Task: estimate the r²SCAN result for Fe3Ir4Si (iron iridium silicide) (I4/mmm, tetragonal).
Answer: cell length a 4.008 Å, cell parameter along the c axis 13.22 Å, density 15.09 g/cm³ and ⟨dNN⟩ 2.570 Å

Q: What does HSE give for O8PSbSc2 (Cmmm, orthorhombic)?
A: The theoretical band gap Eg is 2.88 eV.

Task: estimate the HSE result for Rb5CuAs2 (rubidium copper arsenide) (R-3m, rhombohedral) (on the lattice of Cs5CuAs2).
Answer: theoretical band gap Eg 0.71 eV

Q: What does GGA-PBEsol give for MnFe5Al4 intermetallic (P4/mmm, tetragonal)?
A: The electronic DOS in a window of about ±0.2 eV centered on the Fermi energy is 1.100 states/eV per atom, the spin polarization near the Fermi level is -17.19 % and the highest spin magnetic moment among all atomic sites is 1.819 μ_B.

Q: What does LDA give for CrAuSe4 (chromium gold selenide) (P2/m, monoclinic) (spins up-up-down)?
A: The theoretical band gap Eg is 0.00 eV.

Q: What does PBEsol+D3(BJ) give for Hg3Se4Sn3Te2 (C2/m, monoclinic)?
A: The electronic DOS in a window of about ±0.4 eV centered on the Fermi energy is 0.304 states/eV per atom.

Task: estimate the GGA-PBEsol result for WRu2Ni3Al4 intermetallic (P4mm, tetragonal) (+2% uniaxial strain along [110]).
Answer: electronic DOS in a window of about ±0.2 eV centered on the Fermi energy 0.625 states/eV per atom and uniaxial stress σ (positive in tension) 4.975 GPa

Task: estimate the r2SCAN+rVV10 result for NiPS3 (C2/m) (+2% uniaxial strain along [100]).
Answer: total magnetic moment per atom 0.00 μB/atom